The reaction O-WF5* + SiH4 → O-WHF4* + SiH3F (ligand swap with a co-reactant; following O-H* + WF6 → O-WF5* + HF; the grafted W is bonded to one O of the surface) on α-cristobalite SiO$_{2}$(101) with 4.9 single Si-OH groups per nm² (1.63 nm² surface cell) was studied in r2SCAN+rVV10, where its TS distance between the W and H atoms that become bonded equals 1.87 Å, its TS distance between the Si and F atoms that become bonded equals 1.96 Å, its d(H–Si) at the TS (bond cleaved) equals 1.62 Å, its d(W–F) at the TS (bond cleaved) equals 2.04 Å and its lower bound on the imaginary vibrational wavenumber of the transition state equals 193 1/cm.